| crystal | symmetry | case | theory | remark | relative energy taking the Cm atomic ordering with 46% unlike-species pairs as zero [meV/atom] |
|---|---|---|---|---|---|
| Mg₂CuInSe₄ | P1, triclinic | P1-ordered, unlike-pair fraction 50% | r²SCAN | - | 9.600 |
| Hg₂Zn₃Se₂STe₂ | P1, triclinic | P1-ordered, unlike-pair fraction 59% | SCAN+rVV10 | doubtful: it includes the strain energy of another functional's geometry | 2.469 |